Simulation summary

| compound | symmetry | system | theory | remark | result | measured |
|---|---|---|---|---|---|---|
| orthorhombic CCr2N3Ti2 | Cmm2, #35 | +0.5% [001] uniaxial strain | DFT (PBEsol) | - | density of states within about 0.4 eV of the Fermi energy 0.537 states/eV per atom; maximum local spin moment 1.972 μB; elastic strain energy 0.322 meV atom⁻¹; uniaxial stress (+ tensile, − compressive) 2.624 GPa | - |
| orthorhombic yttrium nickelate | - | - | DFT (PBEsol) | - | density of states within about 0.4 eV of the Fermi energy 0.320 states/eV per atom; spin polarisation in the vicinity of the Fermi level -2.78 %; maximum local spin moment 0.546 μB | YNiO3 (monoclinic perovskite, P21/c): ordered moment = 0.7 μB (for Ni, Ni4+ site of charge-disproportionated structure) |
| tetragonal Co4Ge6Ta | I-42m, #121 | - | DFT (PBEsol) | doubtful: the average over energy may be far from the value at the Fermi level itself, and can even change the other way | density of states within about 0.4 eV of the Fermi energy 0.561 states/eV per atom | - |
| orthorhombic Co5IrTi6 | Immm, #71 | +2% strain along [010], no Poisson relaxation | HSE06 hybrid DFT | - | density of states within about 0.4 eV of the Fermi energy 0.387 states/eV per atom; spin polarisation in the vicinity of the Fermi level 57.60 %; maximum local spin moment 1.835 μB; elastic strain energy 4.842 meV atom⁻¹; uniaxial stress (+ tensile, − compressive) 5.429 GPa | - |
| cubic MgO4Ti2 | Fd-3m, #227 | (111)-plane biaxial strain: -3.6% | DFT (PBEsol) | - | density of states within about 0.4 eV of the Fermi energy 0.571 states/eV per atom; elastic strain energy 24.42 meV atom⁻¹; mean in-plane stress (negative in compression) -9.900 GPa | - |
| Sc6NiPt3Cu6 | P-6 | at 6 GPa | DFT (PBEsol) | - | density of states within about 0.4 eV of the Fermi energy 0.681 states/eV per atom | - |
| monoclinic AsPSe8Ti2 | C2/m, #12 | under biaxial strain of -3.6% in the (001) plane, other dimensions fixed | rev-vdW-DF2 | - | density of states within about 0.4 eV of the Fermi energy 0.373 states/eV per atom; elastic strain energy 19.70 meV atom⁻¹; mean in-plane stress (negative in compression) -4.370 GPa | - |
| trigonal Nb2PtS10Sn2 | P-3m1, #164 | under 6 GPa | r²SCAN+D3(BJ) | - | density of states within about 0.4 eV of the Fermi energy 0.252 states/eV per atom | - |
| orthorhombic RhSn2 | Cmce, #64 | - | OFR2 | doubtful: the average over energy may be far from the value at the Fermi level itself, and can even change the other way | density of states within about 0.4 eV of the Fermi energy 0.381 states/eV per atom | - |
| orthorhombic Cd6SSe6Sn2Te | Imm2, #44 | same cell size and shape as Sn2Ge6Se6TeS | BLYP | - | density of states within about 0.4 eV of the Fermi energy 0.150 states/eV per atom | - |
| orthorhombic S4Se4TaW3 | Imm2, #44 | under biaxial strain of -2.4% in the (010) plane, other dimensions fixed | GFN1-xTB (tight binding) | - | density of states within about 0.4 eV of the Fermi energy 0.460 states/eV per atom | - |
| monoclinic PdSn | P21/m, #11 | - | r2SCAN meta-GGA | - | density of states within about 0.4 eV of the Fermi energy 0.351 states/eV per atom | - |
| orthorhombic Co2Si2Y | Fmmm, #69 | same cell size and shape as UCo2Si2 | PBEsol+SOC | - | density of states within about 0.4 eV of the Fermi energy 0.631 states/eV per atom | - |
| In2GaSb3 | C2/m | C2/m order | r2SCAN meta-GGA | - | density of states within about 0.4 eV of the Fermi energy 0.547 states/eV per atom; energy relative to the Immm ordering -4.962 meV atom⁻¹ | - |
| Y6As5S | C2/m | +3% biaxial strain in the (001) plane, other dimensions held | DFT-LDA | - | density of states within about 0.4 eV of the Fermi energy 0.186 states/eV per atom | - |
| cubic Cu3Ni5Sn4Zr4 | P-43m, #215 | same cell size and shape as Zr4Ni5Ag3Sn4 | vdW-DF2 | - | density of states within about 0.4 eV of the Fermi energy 0.455 states/eV per atom | - |